Computed values

formula; method; energy barrier for O2 dissociation [eV]; O2 dissociative chemisorption energy [eV]
O2 on Os_ML/Re(0001) (ε = -4.9%, θO = 1/2 ML); PET-MAD (a learned potential); 0.00; -4.92